| formula | space group | case | functional | result |
|---|---|---|---|---|
| CoGaHfRu | F$\bar{4}$3m | - | HSE06 | modulus of rigidity (Hill average) 121.0 GPa; Hill Young's modulus E$_{H}$ 304.0 GPa; c$_{11}$ 359.9 GPa; c$_{12}$ 132.1 GPa; c$_{44}$ 125.9 GPa; Poisson's ratio (Hill) 0.256 |
| pentalithium aluminate | P2/m | - | GW (G₀W₀@r²SCAN) | calculated energy band gap 8.03 eV |
| HgPb2Sn3Te6 | C2/m | - | r²SCAN | mean atomic volume 32.5 A^3/atom |
| GeZn | C2/m | - | PBEsol | mean atomic volume 19.1 A^3/atom |
| niobium disulfide | P6$_{3}$/mmc | - | HSE06+D3(BJ) | near-Fermi-level density of states (DOS, window half-width ≈ 0.4 eV) 0.472 states/eV per atom |
| CdCu$_{2}$Se$_{2}$SiTe$_{2}$ | C2 | - | SCAN+rVV10 | effective mass of electrons 0.09 m_e |
| c-Zr3N4 | I-43d | +1% biaxial strain in the (110) plane | PBEsol | lowest optical phonon frequency at Γ (imaginary shown as negative) 132.2 1/cm |
| Be$_{3}$CdS$_{3}$Se | Pmm2 | - | HSE06 | calculated minimum direct energy gap 3.618 eV |